S on O's site next to a vacancy of O in alpha-quartz SiO2 in P3221 was studied in DFT-HSE06, where its binding energy (positive if they attract) (S_O(0) + v_O(0) → S_O–v_O(0)) equals 0.43 eV and its binding energy (positive if they attract) (S_O(0) + v_O(-1) → S_O–v_O(-1)) equals 0.63 eV.